First-principles data

With r2SCAN, we obtain for AlCuNiZr [F-43m] a bulk modulus of 154 GPa.

Calculations on MgMnTeO6 [P-31c] with r²SCAN+U yield a bulk modulus of 136 GPa.

Calculations on Ca2MgRh3As4 [P-4m2] with r2SCAN yield a bulk modulus of 103 GPa.

With r2SCAN, we obtain for ThV2O7·2H2O [P-1] a bulk modulus of 56 GPa.

With r2SCAN, we obtain for AlGa2AuCa [Imm2] a bulk modulus of 78 GPa.

With r2SCAN, we obtain for Sn13Ir4Sm3 [Pm-3n] a bulk modulus of 99 GPa.

Calculations on Sr3SeS2 [P-3m1] with r²SCAN+rVV10 yield a bulk modulus of 52 GPa.

Calculations on KDy(C2O4)(SO4)·H2O [P21/c] with r²SCAN+rVV10 yield a bulk modulus of 57 GPa.

Calculations on Rh2CuAl3 [P4/mmm] with r2SCAN yield a bulk modulus of 185 GPa.

With r2SCAN, we obtain for Pt5IrRh4 [P-1] a bulk modulus of 286 GPa.

With r2SCAN, we obtain for ZrHfGe2As2 [P4mm] a bulk modulus of 120 GPa.

With r2SCAN, we obtain for Ba2Ni2In3 [C2/m] a bulk modulus of 49 GPa.

Calculations on CuCoZr4 [P4/mcc] with r2SCAN yield a bulk modulus of 113 GPa.

Calculations on CrCoRh2 [I4/mmm] with r2SCAN yield a bulk modulus of 193 GPa.

Calculations on In5CaO8 [F-43m] with r2SCAN yield a bulk modulus of 139 GPa.

Calculations on Cu3NiY4 [Pm] with r2SCAN yield a bulk modulus of 75 GPa.

Calculations on Co2LiO4 [P2/m] with r²SCAN+U yield a bulk modulus of 105 GPa.

With r²SCAN+rVV10, we obtain for Cr2GeTe6 [P-31m] a bulk modulus of 49 GPa.

Calculations on Ta3Se4 [P63/m] with r2SCAN yield a bulk modulus of 84 GPa.

With r²SCAN+rVV10, we obtain for KSbP2Se6 [P21] a bulk modulus of 19 GPa.

Calculations on V4Mo3Mn [P4/mmm] with r2SCAN yield a bulk modulus of 178 GPa.

With r2SCAN, we obtain for RhCa3Sr [Pm] a bulk modulus of 22 GPa.

Calculations on Fe3PdP8 [P2/m] with r2SCAN yield a bulk modulus of 169 GPa.

With r2SCAN, we obtain for La3O2F5 [Pnma] a bulk modulus of 61 GPa.

Calculations on Cr2MnC2 [Cmcm] with r2SCAN yield a bulk modulus of 221 GPa.

With r²SCAN+rVV10, we obtain for MgSnAsP [I212121] a bulk modulus of 59 GPa.

With r2SCAN, we obtain for ordered MgIn0.5Al0.5 [P4/mmm] a bulk modulus of 53 GPa.

With r2SCAN, we obtain for InZn2Cu [P21/m] a bulk modulus of 81 GPa.

With r2SCAN, we obtain for Sc8C3OSe4 [R-3m] a bulk modulus of 122 GPa.

Calculations on AgRhCa2 [P4/mmm] with r2SCAN yield a bulk modulus of 54 GPa.

Calculations on minyulite (KAl2(PO4)2F·4H2O) with r²SCAN+rVV10 yield a bulk modulus of 61 GPa.

Calculations on CaFeCoGe2 [I-4m2] with r2SCAN yield a bulk modulus of 84 GPa.